Simulation summary

DFT (LDA) predicts that Sr₂CdZnO₂S₂ [P3m1] has an electron band mass of 0.24 m₀.

AK13 predicts that PbHg₂S₂Se [C2] has an electron band mass of 0.56 m₀.

mBEEF gives RbBeAs [P6₃/mmc] an electron band mass of 0.40 m₀.

DFT (r2SCAN) predicts that AuS₂Cl [C222₁] (+0.5% uniaxial strain along [100]) has an electron band mass of 0.56 m₀.

r2SCAN+D3(BJ) gives SeS [P1] (+3% biaxial strain in the (001) plane) (remark: doubtful: it relaxed to a cell whose proportions differ from the given one's by over 8%) an electron band mass of 0.85 m₀.

DFT (r2SCAN) predicts that Mg₃ZnPb₂S₄Se₂ [P1] (on the lattice of Mg3ZnCd2S4Se2) (remark: doubtful: this method may have relaxed the cell to another structure than the given one) has an electron band mass of 0.71 m₀.

r2SCAN+rVV10 gives C₂H₆N₄Se₂ [P2₁/c] (remark: doubtful) an electron band mass of 3.79 m₀.

DFT-PBEsol gives Ag₂HgZrS₂Te₂ [C2] (remark: doubtful) an electron band mass of 0.41 m₀.

DFT (r2SCAN) predicts that C₁₂H₁₀Cl₂CdN₂O₄ [P1̄] has an electron band mass of 5.81 m₀.

DFT (r2SCAN) gives BaNb₂O₆ [Pmma] (-0.8% biaxial strain in the (010) plane) (remark: doubtful: the result may have an error that comes from the set-up or the analysis) an electron band mass of 0.66 m₀.

r2SCAN+D4 predicts that CH3F2NOS [P-1] (at 0.5 GPa) has an electron band mass of 1.07 m₀.

DFT-PBEsol predicts that BaAsO3 [Fm-3m] has an electron band mass of 0.24 m₀.

DFT (r2SCAN) gives zircon-type ScPO4 [I41/amd] (+2.4% uniaxial strain along [100], other dimensions held) (remark: doubtful) an electron band mass of 4.39 m₀.

hybrid DFT (HSE06) predicts that chalcopyrite CuGaTe₂ [I4̄2d] (+3% uniaxial strain along [100]) has an electron band mass of 0.10 m₀.

LMBJ gives MgGeO₃ [P2₁/m] an electron band mass of 0.52 m₀.

DFT-PBEsol predicts that SrCu2S2 [I4/mmm] has an electron band mass of 0.26 m₀.